cubic platinum (Fm$\bar{3}$m), Pt-site Ga impurity at the 60° dislocation (b = 1/2⟨110⟩), 1/2⟨110⟩(111) slip system, dislocation line along ⟨110⟩, one defect every 8.3 Å along the dislocation
functional: GGA-PBEsol
distance from Ga to its nearest atom (in the bulk): 2.73 Å
Löwdin charge of Ga (in the bulk): -0.70 e

amorphous SiO$_2$ (densified) containing one interstitial Ga atom, charge state +1, ground-state site in each structural model, averaged over models
functional: r²SCAN
remark: this method missed its lab check; the glass is a bond-switching model
distance from Ga to its nearest atom: 2.45 Å

cubic tungsten (Im$\bar{3}$m), Ga substituting for W at a ⟨100⟩ edge dislocation, b = ⟨100⟩, line direction ⟨011⟩, slip plane (011), defect spacing of 8.9 Å along the line
functional: GGA-PBEsol
distance from Ga to its nearest atom (at the core): 2.53 Å
Löwdin charge of Ga (at the core): -0.84 e
distance of its best site from the core's centre: 1.6 Å
excess Voronoi volume of its best site in the clean core: -5.7 %

hexagonal titanium (P6$_3$/mmc), Ga substituting for Ti at the unstable stacking fault for 1/3[$\bar{1}$2$\bar{1}$0] slip on (10$\bar{1}$0)
functional: r²SCAN
remark: this method probably overstates the magnetism
distance from Ga to its nearest atom (on the site nearest the fault plane): 2.747 Å
distance from Ga to its nearest atom (far from the fault): 2.825 Å